{"compound": "amorphous In-Ga-Zn-O (In:Ga:Zn = 10:1:1)", "system": "O atom (bonded to 2 In and 1 Ga; 3.86 Å from the defect) at interstitial H (charge +1; as a hydroxyl; nearest metals In at 2.6 Å, In at 2.6 Å, Zn at 2.7 Å, In at 2.8 Å and In at 3.3 Å)", "method": "DFT (r2SCAN)", "remark": "such values missed their lab check; a learned potential made the glass", "¹⁷O quadrupole coupling C_Q (eQV_zz/h) [MHz]": 4.82, "EFG asymmetry parameter η": 0.40}
{"compound": "amorphous In-Ga-Zn-O (In:Ga:Zn = 2:1:2)", "system": "O atom (bonded to 3 In and 1 Ga; 3.98 Å from the defect) at an O vacancy (charge +2; the missing O was bonded to 1 In, 1 Ga and 1 Zn; nearest metals Ga at 1.9 Å, Zn at 2.0 Å, In at 2.6 Å, Ga at 3.3 Å and Ga at 3.3 Å)", "method": "HSE06 on r2SCAN geometries", "remark": "such values missed their lab check; a learned potential made the glass; includes a lasting rearrangement of the glass", "¹⁷O quadrupole coupling C_Q (eQV_zz/h) [MHz]": -2.76}
{"compound": "amorphous ternary oxide containing indium and zinc in a mole ratio of 1 to 2", "system": "O atom (bonded to 1 In and 3 Zn; to 1 In and 2 Zn without the defect; 3.52 Å from the defect) at an O vacancy (charge +2; the missing O was bonded to 2 In and 2 Zn; nearest metals In at 2.4 Å, In at 2.4 Å, Zn at 2.5 Å, Zn at 2.5 Å and Zn at 2.8 Å)", "method": "HSE06 on r2SCAN geometries", "remark": "such values missed their lab check; a learned potential made the glass; includes a lasting rearrangement of the glass", "¹⁷O quadrupole coupling C_Q (eQV_zz/h) [MHz]": 4.24}
{"compound": "amorphous In-Ga-Zn oxide (In:Ga:Zn = 1:2:1)", "system": "O atom (bonded to 3 Ga; 2.48 Å from the defect) at an O vacancy holding one H (charge +1; as H on metal; the missing O was bonded to 1 In, 1 Ga and 1 Zn; nearest metals Ga at 1.8 Å, Zn at 2.3 Å, In at 2.6 Å, Ga at 3.2 Å and Zn at 3.3 Å)", "method": "HSE06 on r2SCAN geometries", "remark": "such values missed their lab check; a learned potential made the glass", "¹⁷O quadrupole coupling C_Q (eQV_zz/h) [MHz]": 5.88}
{"compound": "amorphous ternary oxide containing indium and gallium in a mole ratio of 2 to 1", "system": "O atom (bonded to 1 In and 2 Ga; 2.88 Å from the defect) at an O vacancy (charge +2; the missing O was bonded to 2 In and 1 Ga; nearest metals Ga at 2.0 Å, In at 2.3 Å, In at 2.5 Å, Ga at 2.7 Å and In at 3.0 Å)", "method": "HSE06 on r2SCAN geometries", "remark": "such values missed their lab check; a learned potential made the glass", "¹⁷O quadrupole coupling C_Q (eQV_zz/h) [MHz]": 4.92}
{"compound": "amorphous In-Ga-Zn oxide (In:Ga:Zn = 3:1:2)", "system": "O atom (bonded to 2 In and 1 Ga; 2.92 Å from the defect) at an O vacancy with one H 3.3 Å away (charge -1; as H on metal; the missing O was bonded to 3 In and 1 Zn; the metals nearest to the vacant site are In at 1.7 Å, In at 2.1 Å, In at 2.5 Å, In at 2.7 Å and Zn at 3.7 Å)", "method": "LAK on r2SCAN geometries", "remark": "such values missed their lab check; a learned potential made the glass; it may ionize in a larger cell; metals trap two of the electrons, and in HSE06 such forms are almost never as stable as charge +1", "¹⁷O quadrupole coupling C_Q (eQV_zz/h) [MHz]": 4.72}
{"compound": "amorphous ternary oxide containing indium and gallium in a mole ratio of 1 to 2", "system": "O atom (bonded to 1 In and 2 Ga; 2.64 Å from the defect) at an O vacancy (charge +2; the missing O was bonded to 1 In and 2 Ga; nearest metals Ga at 1.7 Å, Ga at 2.0 Å, In at 2.5 Å, Ga at 3.0 Å and Ga at 3.0 Å)", "method": "DFT (r2SCAN)", "remark": "such values missed their lab check; a learned potential made the glass", "¹⁷O quadrupole coupling C_Q (eQV_zz/h) [MHz]": 5.59, "EFG asymmetry parameter η": 0.76}
{"compound": "amorphous In-Ga-Zn oxide (In:Ga:Zn = 4:1:1)", "system": "O atom (bonded to 4 In; 3.15 Å from the defect) at interstitial H (charge -1; as a hydroxyl; nearest metals Zn at 2.3 Å, In at 2.6 Å, In at 2.6 Å, Zn at 2.9 Å and In at 3.0 Å)", "method": "HSE06 on r2SCAN geometries", "remark": "such values missed their lab check; a learned potential made the glass; it may ionize in a larger cell; metals trap two of the electrons, and in HSE06 such forms are almost never as stable as charge +1", "¹⁷O quadrupole coupling C_Q (eQV_zz/h) [MHz]": -2.51}
{"compound": "amorphous Ga-Zn oxide (Ga:Zn = 1:5)", "system": "O atom (bonded to 4 Zn; 2.24 Å from the defect) at an O vacancy holding two H (charge +2; as one H on metal and a hydroxyl; the missing O was bonded to 1 Ga and 3 Zn; nearest metals Ga at 1.7 Å, Zn at 2.1 Å, Zn at 2.1 Å, Zn at 2.3 Å and Zn at 3.4 Å)", "method": "HSE06 on r2SCAN geometries", "remark": "such values missed their lab check; a learned potential made the glass; the sign means little, as η is near 1", "¹⁷O quadrupole coupling C_Q (eQV_zz/h) [MHz]": 2.33}
{"compound": "amorphous In-Ga-Zn-O (In:Ga:Zn = 3:2:1)", "system": "O atom (bonded to 4 In; 3.77 Å from the defect) at interstitial H (charge +1; as a hydroxyl; nearest metals Ga at 2.2 Å, Ga at 2.4 Å, Zn at 2.5 Å, In at 3.0 Å and In at 3.0 Å)", "method": "LAK on r2SCAN geometries", "remark": "such values missed their lab check; a learned potential made the glass; the sign means little, as η is near 1", "¹⁷O quadrupole coupling C_Q (eQV_zz/h) [MHz]": 2.29}
{"compound": "amorphous In-Ga-Zn-O (In:Ga:Zn = 1:4:1)", "system": "O atom (bonded to 3 Ga; 3.33 Å from the defect) at an O vacancy (charge 0; the missing O was bonded to 1 In, 1 Ga and 1 Zn; nearest metals In at 2.3 Å, Zn at 2.3 Å, Ga at 2.6 Å, Ga at 2.6 Å and Zn at 3.2 Å)", "method": "LAK on r2SCAN geometries", "remark": "such values missed their lab check; a learned potential made the glass; it may ionize in a larger cell; includes a lasting rearrangement of the glass", "¹⁷O quadrupole coupling C_Q (eQV_zz/h) [MHz]": 3.38}
{"compound": "amorphous ternary oxide containing gallium and zinc in a mole ratio of 1 to 1", "system": "O atom (bonded to 3 Ga at 1.85 to 1.91 Å), defect-free, quenched sample 7", "method": "LAK on r2SCAN geometries", "remark": "such values missed their lab check; a learned potential made the glass", "¹⁷O quadrupole coupling C_Q (eQV_zz/h) [MHz]": 5.20}
{"compound": "amorphous ternary oxide containing indium and zinc in a mole ratio of 1 to 3", "system": "O atom (bonded to 2 In and 1 Zn at 1.94 to 2.14 Å), defect-free, quenched sample 5", "method": "r2SCAN with semicore states", "remark": "such values missed their lab check; a learned potential made the glass; the sign means little, as η is near 1", "¹⁷O quadrupole coupling C_Q (eQV_zz/h) [MHz]": 3.80}
{"compound": "amorphous In-Ga oxide (In:Ga = 1:5)", "system": "O atom (bonded to 1 In and 2 Ga at 1.84 to 2.17 Å), defect-free, quenched sample 3", "method": "r2SCAN with semicore states", "remark": "such values missed their lab check; a learned potential made the glass", "¹⁷O quadrupole coupling C_Q (eQV_zz/h) [MHz]": 5.55}
{"compound": "amorphous ternary oxide containing indium and gallium in a mole ratio of 3 to 1", "system": "O atom (bonded to 3 In; 2.55 Å from the defect) at an O vacancy with one H 3.6 Å away (charge -1; as H on metal; the missing O was bonded to 3 In and 1 Ga; the metals nearest to the vacant site are Ga at 1.3 Å, In at 1.7 Å, In at 2.6 Å, In at 2.6 Å and In at 3.7 Å)", "method": "DFT (r2SCAN)", "remark": "such values missed their lab check; a learned potential made the glass; metals trap two of the electrons, and in HSE06 such forms are almost never as stable as charge +1", "¹⁷O quadrupole coupling C_Q (eQV_zz/h) [MHz]": 5.87, "EFG asymmetry parameter η": 0.16}
{"compound": "amorphous In-Ga-Zn-O (In:Ga:Zn = 2:3:1)", "system": "O atom (neighbours Ga at 1.83 Å (which has 4 O), Zn at 1.95 Å (4 O), Zn at 1.98 Å (4 O); 2.85 Å from the defect) at an O vacancy with one H 3.9 Å away (charge -1; as H on metal; the missing O was bonded to 1 In, 2 Ga and 1 Zn; the metals nearest to the vacant site are Zn at 1.5 Å, Ga at 1.8 Å, Ga at 2.1 Å, Zn at 2.6 Å and In at 3.6 Å)", "method": "HSE06 on r2SCAN geometries", "remark": "such values missed their lab check; a learned potential made the glass; metals trap two of the electrons, and in HSE06 such forms are almost never as stable as charge +1", "¹⁷O quadrupole coupling C_Q (eQV_zz/h) [MHz]": 5.49, "EFG asymmetry parameter η": 0.20}
{"compound": "non-crystalline InGaZnO4 formed by cooling at 270 kelvin per picosecond", "system": "O atom (bonded to 2 In, 1 Ga and 1 Zn; to 2 In and 1 Ga without the defect; 2.79 Å from the defect) at an O vacancy with one H 3.0 Å away (charge -1; as H on metal; the missing O was bonded to 1 In, 1 Ga and 1 Zn; the metals nearest to the vacant site are Zn at 1.6 Å, In at 2.0 Å, Ga at 2.5 Å, Zn at 3.1 Å and Zn at 3.5 Å)", "method": "HSE06 on r2SCAN geometries", "remark": "such values missed their lab check; a learned potential made the glass; it may ionize in a larger cell; metals trap two of the electrons, and in HSE06 such forms are almost never as stable as charge +1; includes a lasting rearrangement of the glass", "¹⁷O quadrupole coupling C_Q (eQV_zz/h) [MHz]": 4.04}
{"compound": "glassy Ga2O3", "system": "O atom (bonded to 3 Ga; 3.33 Å from the defect) at an O vacancy holding one H (charge -1; as H on metal; the missing O was bonded to 3 Ga; nearest metals Ga at 2.0 Å, Ga at 2.0 Å, Ga at 2.6 Å, Ga at 2.7 Å and Ga at 3.0 Å)", "method": "LAK on r2SCAN geometries", "remark": "such values missed their lab check; a learned potential made the glass; metals trap two of the electrons", "¹⁷O quadrupole coupling C_Q (eQV_zz/h) [MHz]": 4.61}
{"compound": "amorphous ternary oxide containing indium and gallium in a mole ratio of 1 to 1", "system": "O atom (bonded to 4 In; 3.26 Å from the defect) at interstitial H (charge -1; as H on metal; nearest metals In at 1.8 Å, In at 2.1 Å, In at 3.1 Å, Ga at 3.3 Å and Ga at 3.3 Å)", "method": "DFT (r2SCAN)", "remark": "such values missed their lab check; a learned potential made the glass; usually not the lowest form at this charge; includes a lasting rearrangement of the glass", "¹⁷O quadrupole coupling C_Q (eQV_zz/h) [MHz]": 2.00, "EFG asymmetry parameter η": 0.79}
{"compound": "amorphous In-Ga-Zn-O (In:Ga:Zn = 1:3:6)", "system": "O atom (bonded to 1 In and 3 Zn; 2.61 Å from the defect) at interstitial H (charge +1; as a hydroxyl; nearest metals Zn at 2.4 Å, Zn at 2.4 Å, Zn at 2.5 Å, In at 2.8 Å and Ga at 2.8 Å)", "method": "HSE06 on r2SCAN geometries", "remark": "such values missed their lab check; a learned potential made the glass; includes a lasting rearrangement of the glass", "¹⁷O quadrupole coupling C_Q (eQV_zz/h) [MHz]": 2.70}
{"compound": "amorphous In-Ga-Zn-O (In:Ga:Zn = 2:1:3)", "system": "O atom (bonded to 3 In; to 3 In and 1 Zn without the defect; 3.37 Å from the defect) at an O vacancy with one H 3.6 Å away (charge -1; as H on metal; the missing O was bonded to 1 In, 2 Ga and 1 Zn; the metals nearest to the vacant site are Ga at 1.3 Å, In at 1.7 Å, Zn at 2.7 Å, Ga at 3.1 Å and Zn at 3.3 Å)", "method": "LAK on r2SCAN geometries", "remark": "such values missed their lab check; a learned potential made the glass; metals trap two of the electrons, and in HSE06 such forms are almost never as stable as charge +1", "¹⁷O quadrupole coupling C_Q (eQV_zz/h) [MHz]": 3.11}
{"compound": "amorphous In-Ga-Zn-O (In:Ga:Zn = 1:1:2)", "system": "O atom (bonded to 2 In and 1 Zn; 3.43 Å from the defect) at an O vacancy holding one H (charge -1; as H on metal; the missing O was bonded to 1 Ga and 2 Zn; nearest metals Zn at 1.6 Å, Ga at 1.7 Å, Zn at 2.1 Å, Zn at 3.2 Å and Ga at 3.3 Å)", "method": "HSE06 on r2SCAN geometries", "remark": "such values missed their lab check; a learned potential made the glass; it may ionize in a larger cell; metals trap two of the electrons, and in HSE06 such forms are almost never as stable as charge +1", "¹⁷O quadrupole coupling C_Q (eQV_zz/h) [MHz]": 5.55}
{"compound": "amorphous ternary oxide containing indium and zinc in a mole ratio of 5 to 1", "system": "O atom (bonded to 3 In; to 4 In without the defect; 2.67 Å from the defect) at interstitial H (charge -1; as H on metal; nearest metals In at 1.8 Å, In at 1.9 Å, In at 3.0 Å, In at 3.5 Å and Zn at 3.6 Å)", "method": "LAK on r2SCAN geometries", "remark": "such values missed their lab check; a learned potential made the glass; usually not the lowest form at this charge", "¹⁷O quadrupole coupling C_Q (eQV_zz/h) [MHz]": 4.40}
{"compound": "amorphous In-Ga-Zn-O (In:Ga:Zn = 1:3:2)", "system": "O atom (bonded to 2 Ga and 1 Zn; 2.87 Å from the defect) at an O vacancy holding one H (charge +1; as H on metal; the missing O was bonded to 2 Ga and 1 Zn; nearest metals Ga at 1.8 Å, Ga at 1.9 Å, Zn at 2.2 Å, Ga at 2.9 Å and Zn at 3.4 Å)", "method": "DFT (r2SCAN)", "remark": "such values missed their lab check; a learned potential made the glass", "¹⁷O quadrupole coupling C_Q (eQV_zz/h) [MHz]": 5.62, "EFG asymmetry parameter η": 0.63}
{"compound": "amorphous ternary oxide containing gallium and zinc in a mole ratio of 5 to 1", "system": "O atom (bonded to 2 Ga and 1 Zn at 1.83 to 2.02 Å), defect-free, quenched sample 7", "method": "r2SCAN with semicore states", "remark": "such values missed their lab check; a learned potential made the glass", "¹⁷O quadrupole coupling C_Q (eQV_zz/h) [MHz]": 5.31}
{"compound": "amorphous ternary oxide containing indium and zinc in a mole ratio of 1 to 5", "system": "O atom (bonded to 1 In and 3 Zn; 2.91 Å from the defect) at an O vacancy with one H 2.7 Å away (charge -1; as H on metal; the missing O was bonded to 4 Zn; the metals nearest to the vacant site are Zn at 1.6 Å, Zn at 1.7 Å, Zn at 1.7 Å, Zn at 2.8 Å and Zn at 3.1 Å)", "method": "HSE06 on r2SCAN geometries", "remark": "such values missed their lab check; a learned potential made the glass; metals trap two of the electrons, and in HSE06 such forms are almost never as stable as charge +1", "¹⁷O quadrupole coupling C_Q (eQV_zz/h) [MHz]": 5.53}
{"compound": "amorphous In-Ga-Zn oxide (In:Ga:Zn = 4:2:3)", "system": "O atom (neighbours Ga at 1.93 Å (which has 5 O), In at 2.12 Å (6 O), In at 2.27 Å (5 O), Zn at 2.31 Å (4 O); 2.5 Å from the defect) at an O vacancy with one H 2.8 Å away (charge -1; as H on metal; the missing O was bonded to 3 In; the metals nearest to the vacant site are In at 1.9 Å, In at 2.0 Å, In at 2.5 Å, In at 3.1 Å and In at 3.2 Å)", "method": "HSE06 on r2SCAN geometries", "remark": "such values missed their lab check; a learned potential made the glass; metals trap two of the electrons, and in HSE06 such forms are almost never as stable as charge +1; the sign means little, as η is near 1", "¹⁷O quadrupole coupling C_Q (eQV_zz/h) [MHz]": -2.54, "EFG asymmetry parameter η": 0.84}
{"compound": "amorphous In-Ga-Zn-O (In:Ga:Zn = 1:1:4)", "system": "O atom (bonded to 4 Zn; 3.18 Å from the defect) at an O vacancy holding one H (charge +1; as H on metal; the missing O was bonded to 1 Ga and 2 Zn; nearest metals Ga at 1.8 Å, Zn at 2.1 Å, Zn at 2.8 Å, Zn at 3.2 Å and Zn at 3.3 Å)", "method": "LAK on r2SCAN geometries", "remark": "such values missed their lab check; a learned potential made the glass", "¹⁷O quadrupole coupling C_Q (eQV_zz/h) [MHz]": 1.73}
{"compound": "amorphous In-Ga-Zn-O (In:Ga:Zn = 5:1:3)", "system": "O atom (bonded to 1 In and 2 Ga; 3.24 Å from the defect) at an O vacancy (charge 0; the missing O was bonded to 2 In, 1 Ga and 1 Zn; nearest metals In at 1.7 Å, In at 1.9 Å, Zn at 2.6 Å, Ga at 3.2 Å and Ga at 3.3 Å)", "method": "HSE06 on r2SCAN geometries", "remark": "such values missed their lab check; a learned potential made the glass", "¹⁷O quadrupole coupling C_Q (eQV_zz/h) [MHz]": 5.16}
{"compound": "amorphous ternary oxide containing indium and zinc in a mole ratio of 1 to 1", "system": "O atom (bonded to 1 In and 3 Zn; 2.91 Å from the defect) at interstitial H (charge -1; as H on metal; nearest metals Zn at 1.6 Å, Zn at 1.6 Å, In at 2.9 Å, In at 2.9 Å and In at 3.2 Å)", "method": "LAK on r2SCAN geometries", "remark": "such values missed their lab check; a learned potential made the glass; usually not the lowest form at this charge; includes a lasting rearrangement of the glass", "¹⁷O quadrupole coupling C_Q (eQV_zz/h) [MHz]": -2.21}
{"compound": "amorphous In-Ga-Zn-O (In:Ga:Zn = 2:1:1)", "system": "O atom (bonded to 2 In and 2 Zn; to 2 In, 1 Ga and 1 Zn without the defect; 2.41 Å from the defect) at interstitial H (charge +1; as a hydroxyl; nearest metals Zn at 2.5 Å, In at 2.6 Å, Zn at 2.7 Å, Ga at 2.9 Å and Zn at 2.9 Å)", "method": "LAK on r2SCAN geometries", "remark": "such values missed their lab check; a learned potential made the glass; includes a lasting rearrangement of the glass", "¹⁷O quadrupole coupling C_Q (eQV_zz/h) [MHz]": -0.54}
{"compound": "amorphous In-Ga-Zn-O (In:Ga:Zn = 3:1:1)", "system": "O atom (bonded to 1 In and 3 Zn; 3.63 Å from the defect) at interstitial H (charge -1; as a hydroxyl; nearest metals Ga at 2.4 Å, Ga at 2.4 Å, In at 3.0 Å, In at 3.0 Å and Zn at 3.3 Å)", "method": "DFT (r2SCAN)", "remark": "such values missed their lab check; a learned potential made the glass; metals trap two of the electrons, and in HSE06 such forms are almost never as stable as charge +1; includes a lasting rearrangement of the glass", "¹⁷O quadrupole coupling C_Q (eQV_zz/h) [MHz]": -1.59, "EFG asymmetry parameter η": 0.51}